Computed values

With HSE06, we obtain for BaCaTi2O6 [Amm2, #38] (remark: or more) a HSE06 hole effective mass along the heaviest direction of 50 mₑ.

With LDA, we obtain for LaGeBi [Cmcm, #63] an incompressibility of 68 GPa.

Calculations on CaIn2Bi [P4/mmm] with r²SCAN+rVV10 yield a net magnetic moment μ of 0.00 μ_B/atom.

With r²SCAN+rVV10, we obtain for Ba4Zr3S10 [P21/c, #14] an atomic volume of 26.1 Å³/atom.

Calculations on Ti4Ir3 [I4/mmm, #139] with r²SCAN yield a G of 85 GPa and an E-modulus of 225 GPa.

Calculations on wurtsalt ZnZrN2 [P3m1] with rev-vdW-DF2 yield an atomic volume of 12.3 Å³/atom.

With r²SCAN+rVV10, with independent particles, we obtain for LaCuIn [P-62m, #189] an extinction coefficient k of the film at 365 nm of 2.50 and a film RI at 365 nm of 2.07.

Calculations on ScAlO3 [R-3] with Boltzmann equation in the hybrid HSE06 yield a ratio of coherences' conductivity κ_C to total lattice thermal conductivity at 300 K (Boltzmann equation, HSE06) of 3.88 %, a HSE06 Boltzmann-transport lattice thermal conductivity anisotropy (highest/lowest direction) at 300 K of 1.02, a lowest principal lattice thermal conductivity κ_lat at T = 300 K with the HSE06 hybrid functional of 15.3 W m⁻¹ K⁻¹, an average phonon broadening relative to mode frequency at 300 K from the BTE with the HSE06 hybrid functional of 1.35 % and an average κ_L at 300 K (HSE06, BTE) of 15.37 W m⁻¹ K⁻¹.